{"compound": "a 4-atom Au cluster on α-cristobalite SiO2(101) with 4.9 single silanols per nm²", "system": "unreacted with the surface", "method": "r2SCAN+rVV10", "remark": "this method missed its lab check; may include a change of the surface itself", "energy of the heaped or upright form less the flat-lying form [eV]": -0.19}
{"compound": "low-density amorphous InGaZnO₄ (mass density 4.75 g/cm³) containing an H_i defect", "system": "charge +1, hydroxyl O bonded to Ga at 1.91 and 1.94 Å, next O at 2.77 Å from H", "method": "r2SCAN", "remark": "a learned potential made the glass; this method's wavenumbers just missed their lab check", "harmonic O-H stretch wavenumber [cm-1]": 3804, "O-H bond length [Å]": 0.963, "Bader charge of H [e]": 0.61}
{"compound": "clean Ru(0001)", "system": "ordered monolayer of the thiol C4H10S (R-SH → RS* + ½ H2, R = butyl), coverage 5.29 molecules nm⁻², 1 per surface cell", "method": "BEEF-vdW on rev-vdW-DF2 geometries", "remark": "this kind of calculation missed its lab check; such changes were mostly too negative", "change in work function on coating [eV]": -2.26}
{"compound": "a free-standing (011) film of 7 cation layers cut from monoclinic (P21/c) HfO2", "system": "bare", "method": "r2SCAN on r2SCAN+rVV10 geometries", "remark": "not checked against measurements", "surface energy (mean of both faces) [J/m2]": 1.91, "energy relative to the bulk monoclinic (P21/c) phase [meV per cation]": 634.1, "magnitude of the difference between its faces' vacuum levels [eV]": 0.49}